Computed values

SiC (space group P6_3mc), single Shockley fault with Zhdanov notation (3,1) on (0001), 4H structure, Zhdanov numbers read going to the Si-terminated face, +2% in-plane biaxial strain (tension positive), distance between periodic fault images 50 Å by HSE06 on r2SCAN geometries (remark: not checked against measurements; a shift away from the gap comes only from the repetition) → calculated band gap narrowing 0.253 eV, valence band edge relative to the perfect crystal's -0.007 eV, conduction band edge relative to the perfect crystal's -0.260 eV
ZnS (space group F-43m), antiphase boundary on (110), after sliding sideways from the ideal structure, repeated every 30 Å by TASK on r2SCAN geometries (remark: not checked against measurements) → calculated band gap narrowing 2.353 eV, valence band edge relative to the perfect crystal's 1.248 eV, conduction band edge relative to the perfect crystal's -1.105 eV